{"compound": "reaction Rh(C2H4)2(Cp)* → Rh(cyclo[CCHCHCHCH])(C2H4)2* + H* on Rh(111) precovered with 5.7 NH per nm²", "system": "in-plane cell area 1.57 nm²", "method": "rev-vdW-DF2", "remark": "this method missed its lab check on clean surfaces' barriers; any barrier to entering the layer is left out", "apparent activation energy relative to the gas-phase reactant [eV]": -0.03}
{"compound": "RuO₃* dissociation to RuO₂* + O* on CO/Ru(0001) with 7.9 CO species/nm²", "system": "in-plane cell area 1.02 nm²", "method": "RPBE//rev-vdW-DF2", "remark": "any barrier to entering the layer is left out; the top lies below the separated reactants or products", "apparent activation energy relative to the gas-phase reactant [eV]": -1.65}
{"compound": "reaction Mo(CH2CHCH2)Cp(CO)2* → Mo(CH2CHCH2)(CO)2* + (Cp)* on Mo(110) precovered with 2.9 CH2CHCH2 per nm²", "system": "in-plane cell area 1.75 nm²", "method": "r²SCAN+rVV10//rev-vdW-DF2", "remark": "the same calculation in rev-vdW-DF2 missed its lab check on clean surfaces' barriers; the layer rearranges into a higher form than its reference, and a lower one may exist; the search may have missed a lower arrangement of the layer; a lower path may have been missed; only an estimate, as no saddle converged; DFT didn't follow the whole path", "apparent activation energy relative to the gas-phase reactant [eV]": 0.26}